Computed values

compound & space group & method & density of states at the Fermi level [per eV per atom] \\
\hline
cubic BaIrGa3 & Pm-3m & r2SCAN meta-GGA & 0.27 \\
CaRhGa4 & Cmcm & r2SCAN meta-GGA & 0.37 \\
tetragonal Ba5Mg4Zn4 & I4/m & r2SCAN meta-GGA & 0.77 \\
hexagonal Y2NbIr3 & P63/mmc & r2SCAN meta-GGA & 0.66 \\
orthorhombic PdCuAg & Cmcm & r2SCAN meta-GGA & 0.28 \\
monoclinic W5O11(PO4)2 & P21 & r2SCAN+U & 0.066 \\
orthorhombic Nb5Ru6Al & Immm & r2SCAN meta-GGA & 0.76 \\
tetragonal MgAu5Bi & P4/mmm & r2SCAN meta-GGA & 0.30 \\